formula	system	functional	remark	desorption energy of the etch product [eV]
(100) surface of β-ZrF₄	reaction Zr(N2H4)* + 4 F* → Zr vacancy + ZrF4(N2H4)(g) at a top Zr atom (originally bonded to 6 F), periodic surface cell, 1.54 nm² in area	HSE06-D3(BJ)//r2SCAN+rVV10	not checked against measurements; a state may be metastable	3.84
MgF₂(110) surface	reaction Mg(NMe3)* + 2 F* → Mg vacancy + MgF2(NMe3)(g) at a top Mg atom (originally bonded to 5 F), periodic surface cell, 1.58 nm² in area	rev-vdW-DF2//r2SCAN+rVV10	not checked against measurements	5.40
AgCl(100) surface	reaction Ag(THF)* + Cl* → Ag vacancy + AgCl(THF)(g) at a top Ag atom (originally bonded to 4 Cl), periodic surface cell, 1.81 nm² in area	r2SCAN+rVV10	not checked against measurements; the whole slab distorted, so it may not be the real surface	2.66
GaF3(01-12) with one added GaF3 unit	reaction GaI* + 2 F* → GaF2I(g) at the added Ga atom (originally bonded to 6 F), 2.01 nm² cell	r2SCAN+rVV10	not checked against measurements	2.83
6-coordinate surface site on α-AlF₃(01-12)	reaction Al(CH3)2* + F* → Al vacancy + AlF(CH3)2(g) at a top Al atom (originally bonded to 6 F), periodic surface cell, 1.92 nm² in area	rev-vdW-DF2//r2SCAN+rVV10	not checked against measurements	3.49
chlorinated m-HfO₂(-111), Cl areal density 9.2 × 10¹⁴ cm⁻²	reaction Hf(NH2)* + 3 Cl* → Hf vacancy + HfCl3(NH2)(g) at a top Hf atom (originally bonded to 4 O and 3 Cl), periodic surface cell, 1.31 nm² in area	ωB97M-V//r2SCAN+rVV10	not checked against measurements; a state may be metastable; includes the strain of a crowded layer; may include a rearrangement of the surface	2.43
CuCl(110)	reaction Cu(tfac)* → Cu vacancy + Cu(tfac)(g) (tfac = trifluoroacetylacetonate) at a top Cu atom (originally bonded to 3 Cl), 1.60 nm² cell	RPBE//r2SCAN+rVV10	not checked against measurements; the whole slab distorted, so it may not be the real surface	0.29
(-111) surface of β-ZrF₄	reaction Zr(Me2amd)3* + F* → Zr vacancy + ZrF(Me2amd)3(g) (Me2amd = N,N'-dimethylacetamidinate) at a top Zr atom (originally bonded to 6 F), periodic surface cell, 1.80 nm² in area	rev-vdW-DF2//r2SCAN+rVV10	not checked against measurements	2.42
In₂O₃(111) (bixbyite, Ia-3, fluorinated surface, 3.4 F/nm²)	reaction In(CH3COO)2* + F* → In vacancy + InF(CH3COO)2(g) at a top In atom (originally bonded to 3 O and 3 F), periodic surface cell, 1.78 nm² in area	RPBE//r2SCAN+rVV10	not checked against measurements; a state may be metastable	2.11
InF₃(01-12) surface	reaction In(CF3COO)3* → In vacancy + In(CF3COO)3(g) at a top In atom (originally bonded to 6 F), periodic surface cell, 1.17 nm² in area	rev-vdW-DF2//r2SCAN+rVV10	not checked against measurements; a state may be metastable	3.24
fluorinated m-HfO₂(-111), F areal density 18.3 × 10¹⁴ cm⁻²	reaction Hf(dmae)2* + 2 F* → Hf vacancy + HfF2(dmae)2(g) (dmae = 2-dimethylaminoethoxide) at a top Hf atom (originally bonded to 6 F; already out on the surface, 6.3 Å from its lattice site), 1.31 nm² cell of a rebuilt version of the surface	HSE06-D3(BJ)//r2SCAN+rVV10	not checked against measurements; includes a rearrangement of the surface; the last uptake includes an O atom's return to its site; the surface has many rebuilt forms, and lower ones may exist; the surface is metastable, as it has a lower form	3.85
(111) surface of β-PbF₂	reaction Pb(HCOO)* + F* → Pb vacancy + PbF(HCOO)(g) at a top Pb atom (originally bonded to 7 F), periodic surface cell, 1.35 nm² in area	rev-vdW-DF2//r2SCAN+rVV10	not checked against measurements; may include a rearrangement of the surface; the vacancy's form may be peculiar to r2SCAN+rVV10	2.59
fluorinated rutile SnO2(110), with 9.3 F per nm²	reaction Sn(dmae)2* + 2 F* → Sn vacancy + SnF2(dmae)2(g) (dmae = 2-dimethylaminoethoxide) at a top Sn atom (originally bonded to 5 O and 1 F), 1.29 nm² cell	HSE06-D3(BJ)//r2SCAN+rVV10	not checked against measurements; a ligand is more a radical than an anion; a state may be metastable; its electronic state is in doubt; sensitive to the slab's thickness	3.12